With r2SCAN with HSE06 band edges, we obtain for interstitial Se in Cu3PSe3S [Cm] (in the growth that favours it most) a formation energy in the +2 charge state with the Fermi level at the valence band maximum of 2.79 eV, a formation energy in the -1 charge state with the Fermi level at the valence band maximum of 3.67 eV and a formation energy in the -2 charge state with the Fermi level at the valence band maximum of 5.38 eV.

Calculations on V2CrO6 [P-1, #2] with r2SCAN+U yield a first-neighbor distance r(V–O) of 1.64 angstrom and a first-neighbor distance r(Cr–O) of 1.94 angstrom.

Calculations on the 197Au Mössbauer spectrum of AuNpI5 [C2/c] with r2SCAN+rVV10 yield a quadrupole splitting (QS) at the Au site of 3.45 mm/s, a principal EFG component Vzz at the Au site of 31.0 ×10²¹ V/m² and a (Vxx − Vyy)/Vzz at the Au site of 0.55.

Calculations on CaCuPtO4 [C2/c] with r2SCAN yield a total magnetic moment per atom of 0.00 μB/atom.